First-principles data

- Σ39 (752)[-111] symmetric tilt grain boundary in bcc Ta: PBEsol + Landauer transport (remark: the same calculation in r2SCAN missed its lab check) specific resistance 0.696 fΩ m², mean electron reflection probability 55.2 %, Landauer conductance per area 0.7926 ×10¹⁵ S/m²
- interstitial O at the Σ9 (221)[1-10] symmetric tilt grain boundary in fluorite CoSi2, 0.79 solute atoms per nm²: RPBE (remark: not checked against measurements) segregation energy from the same sort of site in bulk CoSi2 (negative if bound) (most stable site) -1.25 eV
- 4-atom Ag cluster on the bare TiN(100) surface, lowest form found, unreacted with the surface: r²SCAN+rVV10 (remark: this method missed its lab check; a larger cell may hold a lower, longer shape) binding energy per atom against isolated adatoms (positive if bound) 0.55 eV, energy to detach one atom as an isolated adatom 0.97 eV, energy per atom relative to the bulk metal 1.05 eV, binding energy per atom against free atoms (positive if bound) 2.13 eV, energy to split into adsorbed clusters of 2 and 2 atoms 1.43 eV
- clean amorphous Al2O3 surface, surface O atom (bonded to 3 Al; 0.7 Å below the surface's top heavy atom): PBEsol ΔSCF on r²SCAN+rVV10 geometries (remark: one small patch, and a learned potential made the glass) core-level O 1s binding energy (from the vacuum level, calibrated to one measured line) 536.54 eV, core-level O 1s binding-energy shift (relative to the substrate's own line) -0.35 eV
- hexagonal tungsten monocarbide [#187], freestanding NW (wire axis ∥ [0001], D = 1.33 nm), 38 atoms per repeat, as W19C19: RPBE on rescaled r²SCAN geometries (remark: this method missed its lab check on elements' work functions; partly reconstructed from the ideal cut) work function 4.80 eV
- wurtzite AlN with Zn on 16.7% of the cation sites and Si on 16.7% of the cation sites, (0001) film at +1% biaxial strain, one quasi-random Al32Zn8Si8N48 cell: HSE06 on r²SCAN+rVV10 geometries (remark: this method missed its lab check) calculated band gap (counting any defect levels) 3.92 eV
- amorphous HfO2 surface bearing 6.7 OH groups per nm², reaction O-H* + Hf(MeCp)2Me(OMe) → O-Hf(MeCp)2Me* + MeOH (Hf(MeCp)2Me(OMe) = methoxo(methyl)bis(methylcyclopentadienyl)hafnium) at a full inhibitor layer of acetic acid (bound by AcOH + OH* → C2H3O2* + H2O; 6.7 per nm²), less one molecule per cell,, 1.19 nm² cell: HSE06-D3(BJ)//r²SCAN+rVV10 (remark: not checked against measurements; a surface atom is drawn up, over an unknown barrier; an unconfirmed saddle; one patch of a glass that a learned potential made) transition-state energy (relative to the separated reactants) 0.75 eV, activation barrier (from the adsorbed state) 1.59 eV, shift of the transition-state energy by the inhibitor (inhibited less uninhibited surface, each at its best site) 1.60 eV
- dissociative electron capture by gaseous PF2Br to give PFBr + F⁻: r²SCAN-D4//ωB97X-D3(BJ) (remark: not checked against measurements) thermochemical threshold energy at 0 K 1.87 eV
- adsorbate-free Ru(0001), B atom (in B2H5; bonded to 3 H and B, and to 3 Ru of the surface) of reacted B2H6 (split into B2H5 (on Ru) and H (on Ru)), coverage 0.99 per nm²: r²SCAN ΔSCF on r²SCAN+rVV10 geometries (remark: its lab check passed, but had no case like this; other products may be lower) core-level B 1s binding energy (from the Fermi level, calibrated to one measured line) 189.11 eV
- aluminium arsenide, V_Al, in its lowest form at each charge: DFT-r2SCAN (remark: the spin is unsure; not checked against measurements) lowest principal value of the elastic dipole (positive if it expands the crystal) (charge -1, Fermi level at the valence band top) -5.3 eV, middle principal value of the elastic dipole (positive if it expands the crystal) (charge -1, Fermi level at the valence band top) -5.1 eV, highest principal value of the elastic dipole (positive if it expands the crystal) (charge -1, Fermi level at the valence band top) -0.1 eV
- solid Si3O2Cl8 (SMILES Cl[Si](Cl)(Cl)O[Si](Cl)(Cl)O[Si](Cl)(Cl)Cl), molecular crystal, space group Pnma, 4 formula units per primitive cell: rev-vdW-DF2 mean Si-Cl bond length 2.032 Å, mean Si-O bond length 1.625 Å, shortest intermolecular Cl-Cl contact 3.45 Å, shortest intermolecular Cl-Si contact 3.84 Å, shortest intermolecular Cl-O contact 3.41 Å
- perovskite BaTiO3 with 4 Ba replaced by Ca in a supercell of 8 formula units, one quasi-random cell, stress-free, space group Pmm2, pseudocubic axes a ≤ b ≤ c, single domain at 0 K and fixed strain: DFT-PBEsol (remark: the same calculation in r2SCAN+rVV10 missed its lab check; the perovskite cell's tilts and polarity may come from its cation order; the cell is polar, so this may be a frozen ferroelectric's response) permittivity between fields of ±1 MV/cm (along b) 130, polarization induced by 1 MV/cm (along b) 11.39 μC/cm², energy density stored at 1 MV/cm (along b) 5.14 J/cm³
- GaAs(110), with one OH on each top Ga and one H on each top As, etch step *Ga + *AsH2 + HCl(g) → *Ga-Cl + AsH3(g) (HCl turning AsH2 into AsH3; once the site has reacted with 1 HCl), 1.35 nm² cell: ωB97M-V//r²SCAN+rVV10 (remark: not checked against measurements; a barrierless path may exist; a higher saddle may lie on the way; a lower path may exist; a surface atom is also pulled from its site; other bonds change too; the saddle covers only a later part of the step; the surface is metastable, as it has a lower form) activation barrier (from the adsorbed state) 0.73 eV
- F_O defect in a-In-Zn-O (In/Zn = 1/2), at an O site originally bonded to Zn at 1.92 Å, Zn at 1.99 Å, Zn at 2.08 Å, In at 2.10 Å: DFT-r2SCAN (remark: a learned potential made the glass; not checked against measurements; one site in one model; in a larger cell the conduction band may take its electrons; a lower form of another sort isn't counted) transition level below conduction band (+1/-1) -1.10 eV
- electron-induced loss of a singly charged fluorine cation from gas-phase MoF5(OH) leaving neutral MoF4(OH) and 2 free electrons: r²SCAN-D4//ωB97X-D3(BJ) (remark: not checked against measurements) thermochemical threshold energy at 0 K 21.45 eV
- amorphous multicomponent oxide with In, Ga and Zn cations in a mole ratio of 1:1:4, O atom (bonded to 2 Ga and 1 Zn; 2.61 Å from the defect) at interstitial H (charge -1; as H on metal; nearest metals Ga at 1.6 Å, Zn at 2.6 Å, Zn at 2.9 Å, Zn at 3.0 Å and Zn at 3.0 Å): LAK on r²SCAN geometries (remark: such values missed their lab check; a learned potential made the glass; usually not the lowest form at this charge) quadrupole coupling C_Q of ¹⁷O 5.64 MHz
- the reaction W((CH3)3CN)* → W(CH3C(CH2)(CH3)N)* + H* on W(110): harmonic transition-state theory on RPBE//rev-vdW-DF2 (remark: a bond is so stretched that an adsorbate may be little more than its pieces; a ligand is bound by another atom than usual; the barrier may be far too high, as the path may not begin at the reactant's lowest pose) log10 of the forward rate constant in s⁻¹ (200 °C) 0.2, log10 of the forward rate constant in s⁻¹ (300 °C) 2.5, log10 of the forward rate constant in s⁻¹ (400 °C) 4.0
- bare NiSi(010), in the setting Pnma, whose b is the shortest axis, surface Si atom (bonded to 4 Ni and Si, and to Si of the adsorbate; 0.2 Å above the adsorbate-free surface's top heavy atom) beside reacted SiMe3Cl (split into C3H9Si (on Si) and Cl (on Si)), coverage 0.89 per nm²: PBEsol ΔSCF on r²SCAN+rVV10 geometries (remark: its lab check passed, but had no case like this; the thin slab distorts; the surface is metastable, as it has a lower form; other products may be lower) core-level Si 2p3/2 binding energy (from the Fermi level, calibrated to one measured line) 99.13 eV, core-level Si 2p3/2 binding-energy shift (relative to the substrate's own line) -0.64 eV
- conversion of adsorbed Mo(NH3)F to adsorbed Mo(NH2)(HF) on Mo/N-terminated β-Mo2N(001): harmonic transition-state theory on RPBE//rev-vdW-DF2 (remark: probably too high; no saddle, and the path may rise further) log10 of the forward rate constant in s⁻¹ (200 °C) -2.1, log10 of the forward rate constant in s⁻¹ (300 °C) 0.8, log10 of the forward rate constant in s⁻¹ (400 °C) 2.9, log10 of the backward rate constant in s⁻¹ (300 °C) 9.1
- Si(CH3)3 adsorbed on Ni(111): rev-vdW-DF2 shortest bond from adsorbate Si to surface Ni 2.53 Å, C-Si bond length within the adsorbate 1.91 Å
- otherwise H-covered Si(001)-2×1, band of the rock of SiH2 bonded to two Si (one mode per cell) at the reacting site before the step Cl* + H* → HCl(g) (with one atom from each of two neighbouring top atoms that aren't dimerised (SiH-Cl and SiH-H); each site atom also has an outer H), 2.4 nm² cell: DFT-PBEsol (remark: less sure, as it couples to atoms that were held) harmonic wavenumber 364 cm-1
- Ta(NH3)* dissociation to Ta(NH2)* + H* over ε-TaN(10-11) with N termination: rev-vdW-DF2 (remark: this method missed its lab check; the barrier may be too low, as DFT didn't follow the whole path) activation barrier from the adsorbed reactant 0.34 eV
- initially bare Al(100), after adsorbing 18.9 Cl per nm², 1.27 nm² cell: r²SCAN+rVV10 (remark: a rebuilt layer, which a real surface needn't reach) mean Bader charge before the modification (surface Al bonded to 1 Cl of the added atoms) 0.00 e, mean Bader charge after the modification (surface Al bonded to 1 Cl of the added atoms) 0.45 e, mean length of the intact back bonds to Al before the modification (surface Al bonded to 1 Cl of the added atoms) 2.846 Å, mean length of the intact back bonds to Al after the modification (surface Al bonded to 1 Cl of the added atoms) 2.841 Å
- hydroxylated m-ZrO2(-111), bridging OH coverage 4.5 nm⁻², bis(ethylcyclopentadienyl)ruthenium adsorbed on a full inhibitor layer of acetic acid (bound by AcOH + OH* → C2H3O2* + H2O; 4.5 per nm²), 1.33 nm² cell: transition-state theory on rev-vdW-DF2//r²SCAN+rVV10 (remark: not checked against measurements; with estimated vibrations) Arrhenius activation energy of molecular desorption (250 °C) 0.70 eV, log10 of the rate constant of molecular desorption in s⁻¹ (150 °C) 9.9, log10 of the rate constant of molecular desorption in s⁻¹ (250 °C) 11.5, log10 of the rate constant of molecular desorption in s⁻¹ (350 °C) 12.6